{"formula": "4H-SiC", "sg": "P63mc", "case": "C on Si's site next to N on C's site, in its lowest form at each charge", "xc": "DD-r2SCAN", "remark": "not checked against measurements", "lowest principal elastic dipole moment at charge -1 and E_F = E_v (positive sign: defect expands the lattice) [eV]": -18.9, "P_2 (principal elastic dipole components ordered P_1 ≤ P_2 ≤ P_3, positive = expansive), q = -1, E_F = E_VBM [eV]": -16.5, "most positive principal value of the elastic dipole tensor for charge state -1, Fermi level pinned at the VBM (positive for an expansive defect) [eV]": 4.8}
{"formula": "wurtzite GaN", "sg": "P63mc", "case": "B on Ga's site next to interstitial Be, in its lowest form at each charge", "xc": "DD-r2SCAN", "remark": "not checked against measurements", "lowest principal elastic dipole moment at charge +2 and E_F = E_v (positive sign: defect expands the lattice) [eV]": -11.7, "P_2 (principal elastic dipole components ordered P_1 ≤ P_2 ≤ P_3, positive = expansive), q = +2, E_F = E_VBM [eV]": -3.5, "most positive principal value of the elastic dipole tensor for charge state +2, Fermi level pinned at the VBM (positive for an expansive defect) [eV]": 8.4}
{"formula": "cubic Y2O3", "case": "Ge-on-Y substitution neighboring an O vacancy defect, lowest-energy structure taken separately for each charge", "xc": "HSE06 hybrid DFT", "remark": "not checked against measurements", "lowest principal elastic dipole moment at charge +3 and E_F = E_v (positive sign: defect expands the lattice) [eV]": -10.3, "P_2 (principal elastic dipole components ordered P_1 ≤ P_2 ≤ P_3, positive = expansive), q = +3, E_F = E_VBM [eV]": -5.8, "most positive principal value of the elastic dipole tensor for charge state +3, Fermi level pinned at the VBM (positive for an expansive defect) [eV]": -1.8}
{"formula": "ferroelectric orthorhombic HfO2", "case": "Sc-on-Hf substitution neighboring a Si-on-Hf substitution, lowest-energy structure taken separately for each charge", "xc": "DD-r2SCAN", "remark": "the pair may not be bound; not checked against measurements", "lowest principal elastic dipole moment at charge -3 and E_F = E_v (positive sign: defect expands the lattice) [eV]": 10.8, "P_2 (principal elastic dipole components ordered P_1 ≤ P_2 ≤ P_3, positive = expansive), q = -3, E_F = E_VBM [eV]": 13.0, "most positive principal value of the elastic dipole tensor for charge state -3, Fermi level pinned at the VBM (positive for an expansive defect) [eV]": 24.1}
{"formula": "alpha-Al2O3", "sg": "R-3c", "case": "Hf on Al's site next to a vacancy of Al, in its lowest form at each charge", "xc": "HSE06 hybrid DFT", "remark": "not checked against measurements", "lowest principal elastic dipole moment at charge -2 and E_F = E_v (positive sign: defect expands the lattice) [eV]": 18.5, "P_2 (principal elastic dipole components ordered P_1 ≤ P_2 ≤ P_3, positive = expansive), q = -2, E_F = E_VBM [eV]": 20.4, "most positive principal value of the elastic dipole tensor for charge state -2, Fermi level pinned at the VBM (positive for an expansive defect) [eV]": 29.2}
{"formula": "low quartz (SiO2)", "case": "Al-on-Si substitution neighboring Cu in an interstitial position, lowest-energy structure taken separately for each charge", "xc": "HSE06 hybrid DFT", "remark": "not checked against measurements", "lowest eigenvalue of the elastic dipole tensor in charge state 0 (positive for lattice expansion) [eV]": 2.6, "middle principal value of the elastic dipole tensor P_ij at q = 0 (positive = expands the crystal) [eV]": 3.5, "largest principal value of the elastic dipole tensor in charge state 0 (positive for lattice expansion) [eV]": 6.4}
{"formula": "wurtzite AlN", "sg": "P63mc", "case": "C on N's site next to Ga on Al's site, in its lowest form at each charge", "xc": "DD-r2SCAN", "remark": "not checked against measurements", "lowest principal elastic dipole moment at charge -1 and E_F = E_v (positive sign: defect expands the lattice) [eV]": 2.1, "P_2 (principal elastic dipole components ordered P_1 ≤ P_2 ≤ P_3, positive = expansive), q = -1, E_F = E_VBM [eV]": 12.4, "most positive principal value of the elastic dipole tensor for charge state -1, Fermi level pinned at the VBM (positive for an expansive defect) [eV]": 12.4}
{"formula": "monoclinic ZrO2", "sg": "No. 14", "case": "Ga-on-Zr substitution neighboring a Nb-on-Zr substitution, lowest-energy structure taken separately for each charge", "xc": "DD-r2SCAN", "remark": "the pair may not be bound; the supercell may bias an open shell's anisotropy; not checked against measurements", "lowest principal elastic dipole moment at charge -2 and E_F = E_v (positive sign: defect expands the lattice) [eV]": -10.1, "P_2 (principal elastic dipole components ordered P_1 ≤ P_2 ≤ P_3, positive = expansive), q = -2, E_F = E_VBM [eV]": 0.0, "most positive principal value of the elastic dipole tensor for charge state -2, Fermi level pinned at the VBM (positive for an expansive defect) [eV]": 5.0}